{"compound": "Sc2SbTe", "space_group": "No. 166", "method": "r2SCAN+D3(BJ)-ATM", "density of states within about 0.4 eV of the Fermi level [states/eV per atom]": 0.521}
{"compound": "Ca6AlFeO2", "space_group": "No. 225", "method": "LDA (VWN)", "density of states within about 0.4 eV of the Fermi level [states/eV per atom]": 1.012, "spin polarisation near the Fermi level [%]": -47.85, "largest spin moment on one atom [μB]": 2.710}
{"compound": "Si4Sn3Ge", "space_group": "No. 215", "method": "DFT (PBEsol)", "density of states within about 0.4 eV of the Fermi level [states/eV per atom]": 0.038}
{"compound": "Sc2MnAgC", "space_group": "No. 123", "method": "DFT (PBEsol)", "remark": "not the ground state", "density of states within about 0.4 eV of the Fermi level [states/eV per atom]": 0.805, "spin polarisation near the Fermi level [%]": -38.77, "largest spin moment on one atom [μB]": 1.449}